First-principles data

Calculations on the Ir4Rh(121) surface (space group I4/m) with r2SCAN+rVV10 yield a specific surface energy of 2.95 J/m².

With DFT (r2SCAN), we obtain for the Ta6BaO16(010) surface (space group Amm2) a specific surface energy of 1.46 J/m².

Calculations on the (100) surface of CaBi2Nb2O9 (space group Cmc21) with DFT (r2SCAN) yield a specific surface energy of 0.94 J/m².

With r2SCAN+rVV10, we obtain for the (100) surface of MgHgSi2P4 (space group I-4) a specific surface energy of 1.16 J/m².

With DFT (r2SCAN), we obtain for the Ir3Si2(100) surface (space group Pnma) (remark: perhaps lowered by a distortion) a specific surface energy of 1.85 J/m².

With DFT (r2SCAN), we obtain for the (111) surface of LuInO3 (space group Ibca) a specific surface energy of 1.05 J/m².

With DFT (r2SCAN), we obtain for the Rh15Y16As(110) surface (space group Fm-3m) a specific surface energy of 1.31 J/m².

With DFT (r2SCAN), we obtain for the ScHo3O6(11-23) surface (space group R-3) a specific surface energy of 1.47 J/m².

With r2SCAN+rVV10, we obtain for the SnGa2MgN4(112) surface (space group I-42m) (remark: may be polar) a specific surface energy of 2.25 J/m².

With r2SCAN+rVV10, we obtain for the (110) surface of MgZn2Se2S (space group Cmc21) a specific surface energy of 0.55 J/m².

With DFT (r2SCAN), we obtain for the Sn3PdBa(112) surface (space group I4mm) a specific surface energy of 0.63 J/m².

With DFT (r2SCAN), we obtain for the Fe2LuBC(112) surface (space group Cmcm) a specific surface energy of 1.95 J/m².

Calculations on the Al4CuCo3(110) surface (space group P4/mmm) with DFT (r2SCAN) yield a specific surface energy of 2.06 J/m².

With r2SCAN+rVV10, we obtain for the (10-12) surface of Lu2CTe (space group P63/mmc) a specific surface energy of 1.23 J/m².

With DFT (r2SCAN), we obtain for the CrAl6Lu17O36(010) surface (space group P1) (remark: may be polar) a specific surface energy of 1.78 J/m².

Calculations on the In2SeS2(213) surface (space group I41md) with r2SCAN+rVV10 yield a specific surface energy of 0.58 J/m².